DFT results

At the PBE level, As substituting for Te (6-fold site) in a sheet of Sc2Te3 (8.33% As) (remark: doubtful: the moment doesn't fit the electron count, so bands are partly filled on this k-mesh) shows a net spin magnetic moment per cell of 0.532 Bohr magnetons and a largest local magnetic moment (spin contribution) of 0.106 Bohr magnetons.
According to PBE, a neutral Al vacancy (site 2 of 2) in Al2BAs3 (P3m1) (24-atom cell) (remark: doubtful: the moment doesn't fit the electron count, so bands are partly filled on this k-mesh) has a net spin magnetic moment per cell of 0.833 Bohr magnetons and a largest local magnetic moment (spin contribution) of 0.197 Bohr magnetons.
According to r2SCAN, Cd on the Ga site in indium scandium gallium oxide (In2ScGaO6) (R3, no. 146) (1 out of 4) has a net spin magnetic moment per cell of 1 Bohr magnetons and a largest local magnetic moment (spin contribution) of 0.115 Bohr magnetons.
According to PBE, a neutral vacancy on the Mg sublattice (site 1 of 2) in Mg2GeSiN4 (P2_1, no. 4) (supercell of 32 atoms) has a net spin magnetic moment per cell of 2 Bohr magnetons and a largest local magnetic moment (spin contribution) of 0.311 Bohr magnetons.